Calculated properties

| Compound | Space group | System | Functional | Density of states within about 0.2 eV of the Fermi level [states/eV per atom] |
|---|---|---|---|---|
| intermetallic Mg<sub>2</sub>Ag<sub>3</sub>In | P-3m1 | (10-10)-oriented surface, 16.2-Å-thick slab | vdW-DF3-opt1 | 0.319 |
| TaCo4Al5 | P4/mmm | - | mBEEF | 0.468 |
| Pt5NiGe3 | Amm2 | (010) surface, 17.3 Å film | TASK | 0.255 |
| TaNbMo2 | Cmm2 | (010) surface, 11.4 Å film | r2SCAN meta-GGA | 0.775 |